Simulation summary

- TaTiCo6Al4 (Pmm2), -0.5% biaxial strain in the (001) plane: PBE lattice constant a 2.933 angstrom, unit cell dimension b 5.791 angstrom, c 8.780 angstrom, theoretical density 7.685 g/cm³, average nearest-neighbour interatomic distance 2.517 angstrom, d_min(Ta–first shell) 2.532 angstrom
- C14 HfAl2 (P63/mmc), -1.6% biaxial strain in the (0001) plane: PBEsol lattice constant a 5.126 angstrom, c 8.714 angstrom, theoretical density 7.787 g/cm³, average nearest-neighbour interatomic distance 2.701 angstrom, d_min(Al–first shell) 2.510 angstrom, longest center-to-vertex distance in the Al coordination polyhedron 2.651 angstrom; vs experiment: unstrained HfAl2 (P63/mmc): density 7.532 g/cm³ (X-ray); unstrained HfAl2 (Zn2Mg type, P63/mmc): a = 5.23, c = 8.651 Å